Simulation summary

Calculations on GeNb3O6 [P6_3/mcm, hexagonal] with r2SCAN meta-GGA (remark: has imaginary modes; may be too low, without LO-TO splitting) yield an ω_max of 665 cm^-1.
With r2SCAN+U, we obtain for Ag2FeF5 [Immm, orthorhombic] a single-axis rms displacement u_rms (Ag, 298 K) of 0.131 Å, a single-axis rms displacement u_rms (Fe, 298 K) of 0.095 Å and a single-axis rms displacement u_rms (F, 298 K) of 0.145 Å.